r2SCAN run on Ag₈AlSn₂ in #2 finished: shear modulus μ = 21.1 GPa, modulus of elasticity = 58.8 GPa, transverse contraction ratio = 0.39, density = 9.31 g/cm^3, inverse volume compressibility = 89.8 GPa, AU = 1.5
r2SCAN+rVV10 run on C₂H₂AgN₃ in #2 finished: electron DOS mass mde = 0.88 m_0, effective density of states in the conduction band at 300 K = 2.1e+19 cm⁻³, splitting between the lowest and second-lowest conduction bands = 0.29 eV, effective mass (holes) = 5.5 m_0, m*_DOS,h = 6.6 m_0, valence-band effective DOS at 300 K = 4.2e+20 cm⁻³
HSE06 run on CaNi₂O₆Te in #146 finished: calculated bandgap = 3.90 eV
r2SCAN run on TaGe₂ (tantalum digermanide) in #180 finished: ⟨V_Bader⟩(Ta) = 14.8 Å^3, ⟨V_Bader⟩(Ge) = 16.7 Å^3
r2SCAN run on ZrCo2Ge2 in I4/mmm finished: plasma frequency = 3.43 eV, root-mean-square Fermi velocity = 3.73 ×10⁵ m/s, bulk resistivity × electron mean free path = 16.9 ×10⁻¹⁶ Ω m², lowest free-carrier plasma energy = 2.95 eV, maximum plasma frequency = 4.22 eV, ρλ product along the best axis = 12.3 ×10⁻¹⁶ Ω m²
r2SCAN+U run on CaCrF₆Li in #149 finished: convex hull distance ΔE_hull = 0.0 meV/atom, density = 3.23 g/cm^3
r2SCAN+U shifted to the HSE06 gap run on CrIn₂MnO₆ in #1 finished: refractive index at 589 nm in a direction 53° from the b axis = 2.12, refractive index (589 nm, 7° from c) = 2.33, index of refraction at 12° to the a-axis for a wavelength of 589 nm = 2.34
r2SCAN run on KO₂Pb in #2 finished: shear modulus μ = 22.7 GPa, modulus of elasticity = 56.4 GPa, transverse contraction ratio = 0.24, density = 6.51 g/cm^3, inverse volume compressibility = 33.1 GPa, AU = 0.88